Computed values

r2SCAN ΔSCF on r2SCAN+rVV10 geometries gives an N atom (bonded to 2 C and Si) of intact adsorbed SiH3(NEt2) on (2×2)-O/Ru(0001) (0.25 ML, hcp hollow) (surface coverage 0.99 nm⁻²) (remark: not checked against measurements; at best metastable, as a reacted form is lower) an initial-state part of the N 1s shift (relative to N bonded to 2 C and Si in gaseous SiH3(NEt2), after adding the adsorbate-free surface's work function) of 1.29 eV.
optB88-vdW//rev-vdW-DF2 predicts that the reaction Al(C2H5)Cl2* → AlCl2* + C2H5* on Al-terminated D023-ZrAl3(110) (remark: the same calculation in rev-vdW-DF2 missed its lab check; no saddle was found on the path) has an energy of the proposed path's top above the adsorbed reactant of 0.38 eV and an energy of the proposed path's top relative to the gas-phase reactant of -1.62 eV.